First-principles data

Calculations on Fe5BGe2 in I4/mcm (on the lattice of Fe5BSi2) with DFT-r2SCAN yield a single-crystal elastic constant C13 of 154.5 GPa, a single-crystal elastic constant C33 of 393.5 GPa, a single-crystal elastic constant C44 of 84.68 GPa, a maximum spin magnetic moment on a single atom of 2.300 Bohr magnetons, a νH of 0.321 and a vL (polycrystal) of 6.691 km/s.

With DFT-r2SCAN, we obtain for CoFe13Ir2 in #123 a single-crystal elastic constant C13 of 156.1 GPa, a single-crystal elastic constant C33 of 296.5 GPa, a single-crystal elastic constant C44 of 119.1 GPa, a maximum spin magnetic moment on a single atom of 2.951 Bohr magnetons, a νH of 0.302 and a vL (polycrystal) of 5.711 km/s.

Calculations on Al3AsGaP3 in #160 (same cell size and shape as GaAl3P3Sb) with DFT-PBEsol yield a single-crystal elastic constant C13 of 25.88 GPa, a single-crystal elastic constant C33 of 136.0 GPa, a single-crystal elastic constant C44 of 39.53 GPa, a νH of 0.214, a vL (polycrystal) of 6.395 km/s and a polycrystalline shear wave velocity of 3.859 km/s.

With PBEsol+D3(BJ), we obtain for CdLi2SiTe4 in #121 a single-crystal elastic constant C13 of 30.77 GPa, a single-crystal elastic constant C33 of 44.46 GPa, a single-crystal elastic constant C44 of 12.32 GPa, a νH of 0.359, a vL (polycrystal) of 3.326 km/s and a polycrystalline shear wave velocity of 1.559 km/s.

With DFT-PBEsol, we obtain for AlO6SbZn2 in #146 (same cell size and shape as ScZn2SbO6) a single-crystal elastic constant C13 of 57.10 GPa, a single-crystal elastic constant C33 of 227.8 GPa, a single-crystal elastic constant C44 of 53.76 GPa, a νH of 0.274, a vL (polycrystal) of 6.289 km/s and a polycrystalline shear wave velocity of 3.511 km/s.

With DFT-PBEsol, we obtain for Al4BaO8Sr in #162 a single-crystal elastic constant C13 of 57.01 GPa, a single-crystal elastic constant C33 of 152.5 GPa, a single-crystal elastic constant C44 of 47.46 GPa, a νH of 0.292, a vL (polycrystal) of 6.494 km/s and a polycrystalline shear wave velocity of 3.522 km/s.

With DFT-r2SCAN, we obtain for MnPRu in #189 (remark: not the ground state) a single-crystal elastic constant C13 of 137.4 GPa, a single-crystal elastic constant C33 of 265.7 GPa, a single-crystal elastic constant C44 of 100.4 GPa, a maximum spin magnetic moment on a single atom of 3.842 Bohr magnetons, a νH of 0.290 and a vL (polycrystal) of 6.458 km/s.

Calculations on N2OTaY in #99 (at a pressure of 10 GPa) with DFT-HSE06 yield a single-crystal elastic constant C13 of 145.0 GPa, a single-crystal elastic constant C33 of 238.0 GPa, a single-crystal elastic constant C44 of 42.71 GPa, a νH of 0.340, a vL (polycrystal) of 5.989 km/s and a polycrystalline shear wave velocity of 2.948 km/s.

Calculations on MgCd2HgTe4 in P3m1 with DFT-r2SCAN yield a single-crystal elastic constant C13 of 25.97 GPa, a single-crystal elastic constant C33 of 68.05 GPa, a single-crystal elastic constant C44 of 11.33 GPa, a νH of 0.346, a vL (polycrystal) of 3.179 km/s and a polycrystalline shear wave velocity of 1.542 km/s.

With vdW-DF-cx, we obtain for AgIrS2 in #164 a single-crystal elastic constant C13 of 90.92 GPa, a single-crystal elastic constant C33 of 120.8 GPa, a single-crystal elastic constant C44 of 2.48 GPa and a νH of 0.441.

Calculations on BaHfP2 in #166 with DFT-PBEsol yield a single-crystal elastic constant C13 of 57.02 GPa, a single-crystal elastic constant C33 of 155.6 GPa, a single-crystal elastic constant C44 of 64.09 GPa, a νH of 0.255, a vL (polycrystal) of 4.564 km/s and a polycrystalline shear wave velocity of 2.619 km/s.

With DFT-PBEsol, we obtain for KLi2LaBi2 in P-3m1 a single-crystal elastic constant C13 of 12.93 GPa, a single-crystal elastic constant C33 of 26.21 GPa, a single-crystal elastic constant C44 of 17.01 GPa, a νH of 0.166, a vL (polycrystal) of 2.925 km/s and a polycrystalline shear wave velocity of 1.852 km/s.